We ran r2SCAN on an O-vacancy defect near the HfO$_2$(100) (orthorhombic)/SiO$_2$ (amorphous) interface (5.7 Å into the orthorhombic HfO2 from interface 2, at a site bonded to 3 Hf) (remark: one site in one model; the same calculation in HSE06 missed its lab check) and found that its trap energy above the o-HfO$_2$ valence band maximum, +1/0 transition is 3.33 eV and its trap energy above the o-HfO$_2$ valence band maximum, 0/-2 transition is 4.47 eV.